a collision-limit estimate on CCSD(T)//PBE0-D3(BJ) gives the gas-phase reaction B(allyl)Me2 → BMe2 + allyl (remark: not checked against measurements; the program warned about an electronic state) a maximum possible log10 k∞ at 200 °C, k∞ in s⁻¹ of -21.4, a maximum possible log10 k∞ at 300 °C, k∞ in s⁻¹ of -14.3 and a maximum possible log10 k∞ at 400 °C, k∞ in s⁻¹ of -9.4. a collision-limit estimate on CCSD(T)//PBE0-D3(BJ) gives the gas-phase reaction P(NHtBu)3 → P(NHtBu)2 + NHtBu (remark: not checked against measurements) a maximum possible log10 k∞ at 200 °C, k∞ in s⁻¹ of -12.9, a maximum possible log10 k∞ at 300 °C, k∞ in s⁻¹ of -6.8 and a maximum possible log10 k∞ at 400 °C, k∞ in s⁻¹ of -2.5. a collision-limit estimate on ωB97M(2)//PBE0-D3(BJ) predicts that the gas-phase reaction SnF3(OH) → SnF2(OH) + F (remark: not checked against measurements) has a maximum possible log10 k∞ at 200 °C, k∞ in s⁻¹ of -32.7, a maximum possible log10 k∞ at 300 °C, k∞ in s⁻¹ of -24.0 and a maximum possible log10 k∞ at 400 °C, k∞ in s⁻¹ of -17.8. a collision-limit estimate on r2SCAN-D4//PBE0-D3(BJ) predicts that the gas-phase reaction Si(NEt2)(OMe)3 → Si(NEt2)(OMe)2 + OMe (remark: not checked against measurements) has a maximum possible log10 k∞ at 200 °C, k∞ in s⁻¹ of -32.7, a maximum possible log10 k∞ at 300 °C, k∞ in s⁻¹ of -23.6 and a maximum possible log10 k∞ at 400 °C, k∞ in s⁻¹ of -17.2. a collision-limit estimate on PBE0-D3(BJ) predicts that the gas-phase reaction Ti(SiH3)(NMe2)3 → Ti(SiH3)(NMe2)2 + NMe2 (remark: not checked against measurements) has a maximum possible log10 k∞ at 200 °C, k∞ in s⁻¹ of -15.9, a maximum possible log10 k∞ at 300 °C, k∞ in s⁻¹ of -9.5 and a maximum possible log10 k∞ at 400 °C, k∞ in s⁻¹ of -5.0. a collision-limit estimate on PBE0-D3(BJ) predicts that the gas-phase reaction InH2(OEt) → InH(OEt) + H (remark: not checked against measurements) has a maximum possible log10 k∞ at 200 °C, k∞ in s⁻¹ of -14.1, a maximum possible log10 k∞ at 300 °C, k∞ in s⁻¹ of -8.7 and a maximum possible log10 k∞ at 400 °C, k∞ in s⁻¹ of -5.0. a collision-limit estimate on ωB97M-V//PBE0-D3(BJ) predicts that the gas-phase reaction Fe(tfac)3 → Fe(tfac)2 + tfac (tfac: trifluoroacetylacetonato) (remark: not checked against measurements; a ground state's spin is unsure) has a maximum possible log10 k∞ at 200 °C, k∞ in s⁻¹ of -2.6, a maximum possible log10 k∞ at 300 °C, k∞ in s⁻¹ of 1.5 and a maximum possible log10 k∞ at 400 °C, k∞ in s⁻¹ of 4.4. a collision-limit estimate on PBE0-D3(BJ) gives the gas-phase reaction SiCl2(NHMe2) → SiCl2 + HNMe2 (remark: not checked against measurements) a maximum possible log10 k∞ at 200 °C, k∞ in s⁻¹ of 5.2, a maximum possible log10 k∞ at 300 °C, k∞ in s⁻¹ of 7.5 and a maximum possible log10 k∞ at 400 °C, k∞ in s⁻¹ of 9.2. a collision-limit estimate on PBE0-D3(BJ) predicts that the gas-phase reaction Sn(tBu)(NMe2)3 → Sn(NMe2)3 + tBu (remark: not checked against measurements) has a maximum possible log10 k∞ at 200 °C, k∞ in s⁻¹ of -1.1, a maximum possible log10 k∞ at 300 °C, k∞ in s⁻¹ of 2.7 and a maximum possible log10 k∞ at 400 °C, k∞ in s⁻¹ of 5.4. a collision-limit estimate on r2SCAN-D4//PBE0-D3(BJ) gives the gas-phase reaction SnCl3(OSiH3) → SnCl2(OSiH3) + Cl (remark: not checked against measurements) a maximum possible log10 k∞ at 200 °C, k∞ in s⁻¹ of -20.7, a maximum possible log10 k∞ at 300 °C, k∞ in s⁻¹ of -14.1 and a maximum possible log10 k∞ at 400 °C, k∞ in s⁻¹ of -9.4. a collision-limit estimate on r2SCAN-D4//PBE0-D3(BJ) gives the gas-phase reaction SiI(NMe2)3 → SiI(NMe2)2 + NMe2 (remark: not checked against measurements) a maximum possible log10 k∞ at 200 °C, k∞ in s⁻¹ of -18.9, a maximum possible log10 k∞ at 300 °C, k∞ in s⁻¹ of -12.0 and a maximum possible log10 k∞ at 400 °C, k∞ in s⁻¹ of -7.2. a collision-limit estimate on r2SCAN-D4//PBE0-D3(BJ) gives the gas-phase reaction TaCl5(CO) → TaCl5 + CO (remark: not checked against measurements) a maximum possible log10 k∞ at 200 °C, k∞ in s⁻¹ of 12.8.